r2SCAN predicts that a (1 1 0)-oriented surface of orthorhombic silica (SiO2) (C222_1) (film thickness 13.0 Å) has an average nearest-neighbour interatomic distance of 1.580 Å, a z_max − z_min of the slab's atomic positions of 11.46 Å and a minimum interatomic distance of 1.525 Å. PBEsol gives a (0 1 0)-oriented orthorhombic Ni2GaAs surface (Pmc2_1) (film thickness 5.7 Å) an average nearest-neighbour interatomic distance of 2.284 Å, a z_max − z_min of the slab's atomic positions of 3.928 Å and a minimum interatomic distance of 2.227 Å. PBE+D3(BJ) predicts that a 2D sheet of rhombohedral Bi2SSeTe (R3m) (2L) has an average nearest-neighbour interatomic distance of 2.941 Å, a separation of the outermost nuclei along the surface normal of 16.55 Å and an average interlayer spacing of 9.609 Å. PBEsol predicts that a (0 0 1)-oriented MnP-type iridium monosilicide surface (Pnma) (film thickness 12.5 Å) has an average nearest-neighbour interatomic distance of 2.394 Å, a z_max − z_min of the slab's atomic positions of 11.36 Å and a minimum interatomic distance of 2.379 Å. r2SCAN predicts that a (0 1 0)-oriented orthorhombic GaAl2As3 surface (Imm2) (film thickness 12.1 Å) has an average nearest-neighbour interatomic distance of 2.439 Å, a z_max − z_min of the slab's atomic positions of 10.51 Å and a minimum interatomic distance of 2.420 Å. PBE+D3(BJ) gives a 2D sheet of trigonal Sn2GeSe6 (P-31m) (2L) an average nearest-neighbour interatomic distance of 2.622 Å, a separation of the outermost nuclei along the surface normal of 9.137 Å and an average interlayer spacing of 6.004 Å. PBEsol predicts that a (1 0 0)-oriented orthorhombic CoNiAl2 surface (Pmma) (film thickness 6.1 Å) has an average nearest-neighbour interatomic distance of 2.414 Å, a z_max − z_min of the slab's atomic positions of 4.319 Å and a minimum interatomic distance of 2.374 Å. PBE gives a (11-20)-oriented trigonal Al2PAs surface (P3m1) (film thickness 9.9 Å) an average nearest-neighbour interatomic distance of 2.383 Å, a z_max − z_min of the slab's atomic positions of 8.516 Å and a minimum interatomic distance of 2.317 Å. PBE gives a (1 0 0)-oriented tetragonal InGa2As3 surface (I-4m2) (film thickness 10.4 Å) an average nearest-neighbour interatomic distance of 2.522 Å, a z_max − z_min of the slab's atomic positions of 9.002 Å and a minimum interatomic distance of 2.461 Å. PBE gives a (0001)-oriented trigonal Co2AlSi2 surface (P-3m1) (film thickness 13.9 Å) an average nearest-neighbour interatomic distance of 2.320 Å, a z_max − z_min of the slab's atomic positions of 12.39 Å and a minimum interatomic distance of 2.254 Å. PBEsol gives a (0 0 1)-oriented face-centered cubic gold surface (film thickness 6.1 Å) an average nearest-neighbour interatomic distance of 2.860 Å, a z_max − z_min of the slab's atomic positions of 4.006 Å and a minimum interatomic distance of 2.860 Å. PBEsol gives a 2D sheet of Zr4S4Te3Se an average nearest-neighbour interatomic distance of 2.626 Å, a separation of the outermost nuclei along the surface normal of 3.746 Å, a length of lattice vector a of 7.474 Å, a cell length b of 12.96 Å, a mean bond length at the Se site for 3-fold coordination of 2.684 Å and a mean bond length at the Te site for 3-fold coordination of 2.907 Å. PBEsol gives a (010) film of Ta2O5 (about 13 Å thick, with S for the outermost O) an average nearest-neighbour interatomic distance of 2.043 Å, a separation of the outermost nuclei along the surface normal of 12.99 Å and a shortest interatomic distance between a substituted site and the remainder of the film of 2.320 Å. PBE gives a (1 1 0)-oriented body-centered tetragonal tin surface (I4/mmm) (film thickness 10.3 Å) an average nearest-neighbour interatomic distance of 3.203 Å, a z_max − z_min of the slab's atomic positions of 7.289 Å and a minimum interatomic distance of 3.203 Å. r2SCAN predicts that a (0 1 0)-oriented monoclinic TiMo2S4 surface (C2/m) (film thickness 4.7 Å) has an average nearest-neighbour interatomic distance of 2.339 Å, a z_max − z_min of the slab's atomic positions of 3.975 Å and a minimum interatomic distance of 2.194 Å. r2SCAN predicts that a (1 1 0)-oriented tetragonal LaIrP surface (I4_1md) (film thickness 5.8 Å) has an average nearest-neighbour interatomic distance of 2.511 Å, a z_max − z_min of the slab's atomic positions of 4.236 Å and a minimum interatomic distance of 2.273 Å.